Calculated properties

[rev-vdW-DF2] Si2Cl6 adsorbed on Si-terminated PtSi(011) (axes b < a < c) precovered with 5.7 Cl per nm², in-plane cell area 1.58 nm² (remark: this method missed its lab check on clean surfaces; the surface itself rearranges): adsorption energy, with more negative values meaning stronger binding = -0.33 eV, change in adsorbate binding energy from the clean surface (positive = weakened, negative = strengthened) = 0.17 eV
[a mean-field microkinetic model on RPBE//rev-vdW-DF2 (worse than guessing on published processes)] thermal ALD of CoSi2 on Si-terminated CoSi2(111) from Co(Me-amd)2, then SiH4, doses: 10 Pa for 2 s then 100 Pa for 10 s, with 5 s purges, Me-amd: N,N'-dimethylacetamidinate (remark: this model missed its lab check; growth from the precursor alone may be false; the precursor already loosens a ligand as it lands; the model has no sink for the precursor's carbon, so any that stays limits growth; self-limited growth, with solid C favoured): net Co loading per cycle at T = 300 °C = 12 atoms/nm²
[r²SCAN+rVV10 on rescaled r²SCAN geometries] iridium(IV) oxide (IrO2) (P4_2/mnm), P_i defect, stablest site, P surrounded by 3 O atoms, host Ir shifted off lattice sites, P extracted from PH3 with H2 evolved (remark: not checked against measurements): heat of solution without zero-point correction = 1.60 eV, solution energy E_sol with r²SCAN ZPE = 1.48 eV
[PBEsol on HSE06 geometries] anatase titanium(IV) oxide (I4_1/amd), Mg_Ti-H_i, charge 0, spin 1/2, about Cs symmetry, nucleus: O with 3 Ti at 1.91 to 2.00 Å, 2.7 Å from the atom with the most spin, mean of 2 alike (remark: this charge is never the stable one): isotropic ¹⁷O hyperfine constant A_iso = -7.59 MHz, anisotropic part b of the ¹⁷O hyperfine interaction (A∥ = a_iso + 2b) = -10.1 MHz, ¹⁷O quadrupolar coupling constant CQ = -1.09 MHz, local spin population from Voronoi analysis = 0.064 electrons
[HSE06-D3(BJ)//r²SCAN+rVV10] GaN(0001), with three Cl for every four top Ga atoms, reaction Ga(SCH3)* + Cl* + CH3SH(g) → Ga(SCH3)2* + HCl(g) at a top Ga atom (originally bonded to 3 N and 2 Cl), 1.05 nm² cell (remark: not checked against measurements; a state may be metastable; the polar slab has an unscreened field): reaction energy of ligand uptake = 0.02 eV
[transition-state theory with Eckart tunneling on r²SCAN-D4//ωB97X-D3(BJ)] homogeneous gas reaction in which HfCl4 and SiF4 swap ligands to yield HfCl3F and SiClF3 (remark: not checked against measurements; part of the path wasn't followed, so the barrier may be higher): log10 rate constant (cm3 molecule-1 s-1, 100 °C, high-P limit) = -22.9, log10 rate constant (cm3 molecule-1 s-1, 200 °C, high-P limit) = -21.0, log10 rate constant (cm3 molecule-1 s-1, 300 °C, high-P limit) = -19.7, log10 rate constant (cm3 molecule-1 s-1, 400 °C, high-P limit) = -18.8
[CCSD(T)//ωB97X-D3(BJ)] protonolysis reaction VOCl3(g) + CH3OH(g) → VO(CH3O)Cl2(g) + HCl(g) (remark: the same calculation in ωB97M-V missed its lab check on transition metals' reaction enthalpies): ΔrH(298 K) = -26.5 kJ mol⁻¹
[HSE06] α-Al2O3 (R-3c), C on Al's site next to C on O's site, charge 0, spin 1/2, about C1 symmetry, nucleus: O with 1 C at 1.36 Å and 3 Al at 1.93 to 2.23 Å, 2.36 Å from the atom with the most spin: isotropic ¹⁷O hyperfine constant A_iso = -15.9 MHz, anisotropic part b of the ¹⁷O hyperfine interaction (A∥ = a_iso + 2b) = -5.13 MHz, ¹⁷O quadrupolar coupling constant CQ = -8.80 MHz, asymmetry parameter η = 0.26, local spin population from Voronoi analysis = 0.022 electrons, net s-electron spin within the atom's projector augmented-wave sphere = 0.002 electrons
[rev-vdW-DF2] bond scission in HCOOH* to give HCO* and OH* on Ru(0001) with a pre-existing CO adlayer of density 5.9 nm⁻², in-plane cell area 1.02 nm² (remark: this method missed its lab check on clean surfaces' barriers; any barrier to entering the layer is left out): apparent activation barrier, referenced to the gas-phase reactant = -0.48 eV
[HSE06 on r²SCAN geometries] amorphous In-Zn mixed oxide with a molar In-to-Zn ratio of 1:1, In atom (bonded to 6 O; 3.33 Å from the defect) at interstitial H (charge -1; as H on metal; nearest metals Zn at 1.6 Å, Zn at 1.7 Å, In at 3.3 Å, Zn at 3.5 Å and In at 3.6 Å) (remark: such values missed their lab check, which had only other elements; a learned potential made the glass; usually not the lowest form at this charge; the sign means little, as η is near 1): ¹¹⁵In nuclear quadrupole coupling constant (C_Q) = 222 MHz
[DD-r²SCAN] c-boron nitride, vanadium dopant on a B site, total spin moment of 2 μB in the 0 charge state and 3 μB in the -1 charge state: ΔQ (0/-1) = 0.85 amu^½ Å, maximum ionic displacement between the 0 and -1 charge states = 0.11 Å
[r²SCAN on r²SCAN+rVV10 geometries] α-cristobalite SiO2(101) surface with 2.4 OSi(CH3)3 and 2.4 OH groups per nm², N atom (in a molecule with no bond to the surface; bonded to N and C) of intact adsorbed benzotriazole, surface coverage 0.61 nm⁻² (remark: one of several forms of this termination): N Bader charge (ground state) = -0.59 e, Q_Bader of N (final state, incl. core-hole charge) = -0.71 e, number of electrons gained by the adsorbate on core-hole formation from Bader analysis, which overestimates the charge transfer = 0.09
[HSE06 ΔSCF on r²SCAN geometries] amorphous Ga-Zn oxide (Ga:Zn = 1:1), Zn atom (neighbours O at 1.93, 1.93 and 2.06 Å; H at 1.74 Å; nearest metal Zn at 2.76 Å; 1.74 Å from the defect) at interstitial H (charge -1; as H on metal; nearest metals Zn at 1.7 Å, Zn at 1.8 Å, Zn at 2.3 Å, Zn at 2.4 Å and Zn at 2.7 Å) (remark: not checked against measurements; a learned potential made the glass; usually not the lowest form at this charge; includes a lasting rearrangement of the glass; without the cell's charged background, about 0.2 eV higher per unit of positive charge): Zn 2p core-level binding energy shift relative to the Zn average in the defect-free film = 0.03 eV
[r2SCAN] amorphous Ga-Zn mixed oxide with a molar Ga-to-Zn ratio of 1:2, Zn atom (bonded to 4 O; 3.88 Å from the defect) at an O vacancy (charge 0; the missing O was bonded to 1 Ga and 2 Zn; nearest metals Ga at 1.5 Å, Zn at 1.5 Å, Zn at 2.1 Å, Ga at 3.2 Å and Zn at 3.4 Å) (remark: not checked against measurements; a learned potential made the glass; with the core hole its sign may differ): initial-state ΔBE(Zn 1s) vs. the Zn mean in the defect-free film = -0.35 eV, Zn 1s binding energy shift in the initial-state approximation, relative to the same atom without the defect = -0.02 eV
[r2SCAN] amorphous In-Ga mixed oxide with a molar In-to-Ga ratio of 2:1, In atom (bonded to 6 O; 3.07 Å from the defect) at an O vacancy holding two H (charge 0; as two H on metals; the missing O was bonded to 1 In and 2 Ga; nearest metals Ga at 1.9 Å, Ga at 2.0 Å, In at 2.5 Å, In at 3.1 Å and In at 3.3 Å) (remark: such values missed their lab check, which had only other elements; a learned potential made the glass): ¹¹⁵In nuclear quadrupole coupling constant (C_Q) = -164 MHz, electric field gradient asymmetry parameter = 0.17
[PW6B95-D3(BJ)//ωB97X-D3(BJ)] protonolysis reaction AlH(CH3)2(g) + CH3SH(g) → AlH(CH3S)(CH3)(g) + CH4(g): ΔrH(298 K) = -117.7 kJ mol⁻¹